Calculated properties

[AM05] Cd3In2GaAs3S3 [#8] (remark: doubtful: the gap is so narrow that the bands may be inverted): electron effective mass m* = 0.03 m_0
[GGA-PBEsol] FeNi2Te4 [#12] (remark: doubtful: the average over energy may be far from the value at the Fermi level itself, and can even change the other way): DOS near E_F (about ±0.2 eV) = 0.816 states/eV per atom